{"compound": "clean hexagonal La₂O₃(0001)", "system": "F atom (bonded to 3 La of the surface) of reacted F2 (split into 2 × F (on La)), surface coverage 0.83 nm⁻²", "method": "r2SCAN ΔSCF on r2SCAN+rVV10 geometries", "remark": "its lab check passed, but had no case like this; other products may be lower; a little less sure, as it converged slowly", "F 1s BE (vs. E_vac of the adsorbate-free surface, one-point calibration to experiment) [eV]": 688.12}
{"compound": "hydroxylated wurtzite ZnO(0001) (5.6 bridging OH/nm²)", "system": "F atom (bonded to 2 Zn of the surface) of reacted NF3 (split into NO (with O from the slab, on O) and 3 × F (on Zn)), surface coverage 0.92 nm⁻²", "method": "HSE06 ΔSCF on r2SCAN+rVV10 geometries", "remark": "its lab check passed, but had no case like this; the slab has an unscreened polarization field; the slab's own field lowers the top's lines by roughly 0.2 eV against the substrate's; other products may be lower", "F 1s BE (vs. E_vac of the adsorbate-free surface, one-point calibration to experiment) [eV]": 686.43}
{"compound": "hydroxylated α-Al₂O₃(0001) termination with 15.3 μ-OH/nm²", "system": "F atom (in F4W; bonded to W; one of 4 alike) of the adsorbed product of the step O-H* + O-WF5* → (O)2WF4* + HF (earlier: WF6 binds at O-H and loses F as HF), surface coverage 0.73 nm⁻²", "method": "HSE06 ΔSCF on r2SCAN+rVV10 geometries", "remark": "its lab check passed, but had no case like this; the product may have lower forms", "F 1s BE (vs. E_vac of the adsorbate-free surface, one-point calibration to experiment) [eV]": 688.85}
{"compound": "a-HfO₂/a-SiO₂ MIM structure (TiN(001) electrodes, added O dose of 1.7 × 10¹⁴ atoms/cm²)", "system": "added F atom (bonded to 2 Hf at 2.04 to 2.23 Å and 1 Ti at 2.25 Å; 2.1 Å into the amorphous HfO2 from the electrode's outer plane) at F on O's site (2.1 Å into the amorphous HfO2 from the electrode's outer plane) in a stack", "method": "PBEsol ΔSCF on r2SCAN geometries", "remark": "atoms' shifts narrowly missed their lab check; one small model of the interface; the stack has a lower, rebuilt form; the oxide's binding energies are probably too high", "Fermi-level-referenced F 1s binding energy (calibrated with one measured line) [eV]": 686.85}
{"compound": "clean (010) face of orthorhombic NiSi (Pnma, shortest axis b)", "system": "F atom (bonded to Si of the surface; one of 2 alike) of reacted SF4 (split into F2S (on Ni) and 2 × F (on Si)), surface coverage 0.89 nm⁻²", "method": "RPBE ΔSCF on r2SCAN+rVV10 geometries", "remark": "its lab check passed, but had no case like this; the thin slab distorts; the surface is metastable, as it has a lower form; other products may be lower", "F 1s core-level binding energy relative to E_F (calibrated against one experimental peak) [eV]": 684.95}
{"compound": "F–Si(100)(2×1) with one Si–F bond per dimer atom", "system": "surface F atom (bonded to Si, and to Zr of the adsorbate; 0.3 Å above the adsorbate-free surface's top heavy atom) beside intact adsorbed ZrCp(NMe2)3, surface coverage 0.85 nm⁻²", "method": "r2SCAN ΔSCF on r2SCAN+rVV10 geometries", "remark": "its lab check passed, but had no case like this; at best metastable, as a reacted form is lower", "F 1s BE (vs. E_vac of the adsorbate-free surface, one-point calibration to experiment) [eV]": 690.86}
{"compound": "fluorinated monoclinic HfO₂(1̄11) with a surface F density of 18.3 × 10¹⁴ cm⁻²", "system": "surface F atom (bonded to Hf; 0.5 Å below the adsorbate-free surface's top heavy atom) beside intact adsorbed MeSH, surface coverage 0.76 nm⁻²", "method": "PBEsol ΔSCF on r2SCAN+rVV10 geometries", "remark": "its lab check passed, but had no case like this; the surface is metastable, as it has a lower form; a bond of the surface opens", "F 1s BE (vs. E_vac of the adsorbate-free surface, one-point calibration to experiment) [eV]": 691.07}
{"compound": "β-Si₃N₄(0001) surface with 6.0 OH and 6.0 NH groups per nm²", "system": "F atom (bonded to B; accepting an H bond from N; one of 2 alike) of intact adsorbed BF3, surface coverage 0.67 nm⁻²", "method": "PBEsol ΔSCF on r2SCAN+rVV10 geometries", "remark": "its lab check passed, but had no case like this; the surface is metastable, as it has a lower form; a bond of the surface opens", "F 1s BE (vs. E_vac of the adsorbate-free surface, one-point calibration to experiment) [eV]": 690.64}
{"compound": "Co(0001) (clean surface)", "system": "F atom (in F4W; bonded to W; one of 2 alike) of the adsorbed product of the step WF5* → WF4* + F* (earlier: WF6 dissociates at its bond to F), surface coverage 1.19 nm⁻²", "method": "r2SCAN ΔSCF on r2SCAN+rVV10 geometries", "remark": "its lab check passed, but had no case like this; the product may have lower forms", "F 1s core-level binding energy relative to E_F (calibrated against one experimental peak) [eV]": 684.53}
{"compound": "clean (110) surface of GaAs", "system": "F atom (bonded to 2 Ga of the surface) of reacted SF6 (split into F3S (with no bond to the surface) and 3 × F (on Ga)), surface coverage 0.74 nm⁻²", "method": "r2SCAN ΔSCF on r2SCAN+rVV10 geometries", "remark": "its lab check passed, but had no case like this; other products may be lower", "F 1s BE (vs. E_vac of the adsorbate-free surface, one-point calibration to experiment) [eV]": 689.62}
{"compound": "AlN(10-10), with one F on each top Al and one H on each top N", "system": "surface F atom (bonded to Al, and to Mo of the adsorbate; level with the adsorbate-free surface's top heavy atom; one of 2 alike) beside intact adsorbed MoO2Cl2, surface coverage 1.08 nm⁻²", "method": "PBEsol ΔSCF on r2SCAN+rVV10 geometries", "remark": "its lab check passed, but had no case like this", "F 1s BE (vs. E_vac of the adsorbate-free surface, one-point calibration to experiment) [eV]": 691.84}
{"compound": "bare, unpassivated (101) surface of the anatase polymorph of TiO₂", "system": "F atom (bonded to C; one of 7 alike) of intact adsorbed octafluorocyclobutane, surface coverage 0.86 nm⁻²", "method": "HSE06 ΔSCF on r2SCAN+rVV10 geometries", "remark": "its lab check passed, but had no case like this", "F 1s BE (vs. E_vac of the adsorbate-free surface, one-point calibration to experiment) [eV]": 694.30}
{"compound": "bare Cu(111)", "system": "F atom (in F5Mo; bonded to Mo, and to Cu of the surface; F-Mo 2.04 Å, F-surface Cu 2.09 Å; one of 2 alike) of the adsorbed product of the step MoF6 → MoF5* + F*, coverage 1.14 per nm²", "method": "r2SCAN ΔSCF on r2SCAN+rVV10 geometries", "remark": "its lab check passed, but had no case like this; may be in another magnetic state; the product may have lower forms", "F 1s core-level binding energy relative to E_F (calibrated against one experimental peak) [eV]": 682.72}
{"compound": "clean (100) facet of the cubic polymorph of TaN (distorted structure)", "system": "F atom (bonded to Ta of the surface) of reacted CH3F (split into CH3 (on Ta) and F (on Ta)), surface coverage 0.65 nm⁻²", "method": "PBEsol ΔSCF on r2SCAN+rVV10 geometries", "remark": "its lab check passed, but had no case like this; the thin slab distorts; the surface is metastable, as it has a lower form; the slab is probably too thin, so it may be 0.4 eV off; other products may be lower", "F 1s core-level binding energy relative to E_F (calibrated against one experimental peak) [eV]": 684.29}
{"compound": "clean (100) surface of TiN", "system": "F atom (in F5W; bonded to W, and to Ti of the surface; one of 4 alike) of the adsorbed product of the step WF6 → WF5* + F*, surface coverage 0.86 nm⁻²", "method": "r2SCAN ΔSCF on r2SCAN+rVV10 geometries", "remark": "its lab check passed, but had no case like this; the program warned about the relaxation's electronic state; the product may have lower forms", "F 1s core-level binding energy relative to E_F (calibrated against one experimental peak) [eV]": 685.10}
{"compound": "Al₂O₃ layer on the (0001) surface of GaN", "system": "added F atom (bonded to 1 Al at 1.78 Å; 0.5 Å into the amorphous Al2O3 from the interface at the Ga face (0001) of GaN) at an O vacancy with added 2 F (charge 0; 0.7 Å into the amorphous Al2O3 from the interface at the Ga face (0001) of GaN) in a stack", "method": "HSE06 ΔSCF", "remark": "atoms' shifts narrowly missed their lab check; one small model of the interface; the glass has partly ordered", "F 1s line position on the binding-energy scale (GaN VBM at zero, calibrated to one measured line) [eV]": 683.16}
{"compound": "clean In₂O₃(111) (bixbyite, space group Ia-3)", "system": "F atom (bonded to 3 In of the surface) of reacted ClF3 (split into ClF2 (on In and O) and F (on In)), surface coverage 0.56 nm⁻²", "method": "HSE06 ΔSCF on r2SCAN+rVV10 geometries", "remark": "its lab check passed, but had no case like this; other products may be lower", "F 1s BE (vs. E_vac of the adsorbate-free surface, one-point calibration to experiment) [eV]": 689.55}
{"compound": "Al(111) (clean surface)", "system": "F atom (bonded to Al of the surface) of the adsorbed product of the step WF6 → WF5* + F*, surface coverage 0.91 nm⁻²", "method": "r2SCAN ΔSCF on r2SCAN+rVV10 geometries", "remark": "its lab check passed, but had no case like this; the product may have lower forms", "F 1s core-level binding energy relative to E_F (calibrated against one experimental peak) [eV]": 683.65}
{"compound": "α-cristobalite SiO2(101) with 4.9 F per nm²", "system": "F atom (in CF2; bonded to C; one of 2 alike) of reacted CF2 (turned into CF3 (with F from the slab, on Si)), coverage 0.61 per nm²", "method": "HSE06 ΔSCF on r2SCAN+rVV10 geometries", "remark": "its lab check passed, but had no case like this; other products may be lower", "F 1s BE (vs. E_vac of the adsorbate-free surface, one-point calibration to experiment) [eV]": 693.70}
{"compound": "a-SiO₂-coated a-InGaZnO₄ (model structure 2)", "system": "added F atom (bonded to 1 Si at 1.57 Å; 2.8 Å into the amorphous SiO2 from the interface) at an O vacancy with added 2 F (charge 0; 5.3 Å into the amorphous SiO2 from the interface) in a stack", "method": "r2SCAN ΔSCF on HSE06 geometries", "remark": "atoms' shifts narrowly missed their lab check; one small model of the interface", "F 1s peak position (binding energy, amorphous InGaZnO₄ VBM at zero, calibrated to one experimental peak) [eV]": 684.79}
{"compound": "bare Pt(111)", "system": "F atom (in ClF; bonded to Cl) of reacted ClF3 (split into ClF (on Pt) and 2 × F (on Pt)), coverage 0.94 per nm²", "method": "PBEsol ΔSCF on r2SCAN+rVV10 geometries", "remark": "its lab check passed, but had no case like this; other products may be lower", "F 1s core-level binding energy relative to E_F (calibrated against one experimental peak) [eV]": 683.16}
{"compound": "a-Al₂O₃-coated a-InGaZnO₄", "system": "added F atom (bonded to 1 Al at 1.74 Å and 1 Ga at 1.93 Å with an angle of 112°; 1.0 Å into the amorphous Al2O3 from the interface) at an O vacancy with added 2 F (charge 0; 2.4 Å into the amorphous Al2O3 from the interface) in a stack", "method": "PBEsol ΔSCF on HSE06 geometries", "remark": "atoms' shifts narrowly missed their lab check; one small model of the interface", "core-level F 1s binding energy (on a scale that puts the mean O 1s line of the amorphous Al2O3 at 531 eV, calibrated to one measured line of each element) [eV]": 686.53}
{"compound": "Al₂O₃ layer on the (0001) surface of Al₀.₂₅Ga₀.₇₅N", "system": "added F atom (bonded to 1 Al at 1.79 Å and 1 Ga at 1.92 Å with an angle of 164°; 0.6 Å into the Al0.25Ga0.75N from the interface at the Ga face (0001) of Al0.25Ga0.75N) at an N vacancy with added F (charge 0; 0.6 Å into the Al0.25Ga0.75N from the interface at the Ga face (0001) of Al0.25Ga0.75N) in a stack", "method": "PBEsol ΔSCF on HSE06 geometries", "remark": "atoms' shifts narrowly missed their lab check; one small model of the interface; the glass has partly ordered", "F 1s line position on the binding-energy scale (Al₀.₂₅Ga₀.₇₅N VBM at zero, calibrated to one measured line) [eV]": 684.67}
{"compound": "W(110) (clean surface)", "system": "F atom (bonded to N; one of 3 alike) of intact adsorbed NF3, surface coverage 0.88 nm⁻²", "method": "r2SCAN ΔSCF on r2SCAN+rVV10 geometries", "remark": "its lab check passed, but had no case like this; at best metastable, as a reacted form is lower", "F 1s core-level binding energy relative to E_F (calibrated against one experimental peak) [eV]": 686.00}